At the LDA level, cubic ordered Mg0.5Zn0.5Pd (Fm-3m) shows a volume of 14 Å³/atom.
According to r²SCAN, cubic TiIrCoIn (F-43m) has a magnetic moment of 0.3 μB/atom.
According to PET-OMat-S (machine-learned potential), rhombohedral PbMgC2O6 (R-3) has a volume of 12 Å³/atom.
At the HSE06 level, rhombohedral CsKNaAu3Bi2 (R3m) shows a calculated band gap of 1.2 eV.
According to HSE06+BSE, orthorhombic MgLiVO4 (Cmcm) (2.5 GPa) has a binding energy of the lowest direct exciton of 2.026 eV, an energy of the lowest bright exciton of 3.502 eV and a refractive index at 589 nm with excitons of 1.981.
According to r²SCAN, orthorhombic Zr3NiO (Cmcm) ((001)-plane biaxial strain: +1%) has a lattice constant a of 3.368 Å, a lattice constant b of 11.05 Å, a lattice constant c of 8.725 Å, a density of 7.122 g/cm³, a mean distance to the nearest neighbour of 2.375 Å and a shortest distance from Ni to its first shell of neighbours of 2.659 Å.
According to PBEsol, HgGeS (P3m1) has a lowest optical phonon at the zone centre (negative if imaginary) of 59.94 cm⁻¹.
At the r²SCAN level, trigonal AuInSb (P3m1) shows a formation energy of -0.1 eV/atom.
At the HSE06 level, orthorhombic LaY2C3O9F3 (Amm2) (remark: doubtful: it includes the strain energy of another functional's geometry) shows an energy of mixing from LaCO3F and YCO3F in the P-62m structure of 8.301 meV/atom.
At the r2SCAN+SOC level, VWMo2Si8 (P4/mmm) shows a formation energy of -0.4 eV/atom.
According to HSE06, MgAu2Al (Cm) has a density of states within about 0.2 eV of the Fermi level of 0.193 states/eV per atom and a mean Fermi velocity of 11.97 10⁵ m/s.
According to r²SCAN, trigonal ordered In0.5Al0.5P (P3m1) (-2.25% axial strain along [0001] at fixed cross-section) has an energy relative to the unstrained cell of 6.189 meV/atom and a uniaxial stress, positive in tension of -3.853 GPa.